| formula | symmetry | case | method | result |
|---|---|---|---|---|
| HgCdPCl | Pmma | - | HSE06 | computed energy gap 2.60 eV |
| Ca$_{3}$Pd$_{2}$Zn$_{9}$ | Immm | (011) slab | r2SCAN | γ$_{surf}$ 0.93 J/m2 |